First-principles data

Within PBE+D3(BJ), CdSnO2 (space group P4mm) (same cell size and shape as SnZnO2) is found to have a calculated lowest direct band-gap energy E_dir of 0.976 eV.
Cu2SrBaO4 (space group Amm2) (-0.8% [100] uniaxial strain) was studied in DFT (PBE), where its maximum distance from Cu to its first-shell neighbors equals 2.019 Å and its average strain perpendicular to the loading direction equals 0.198 %.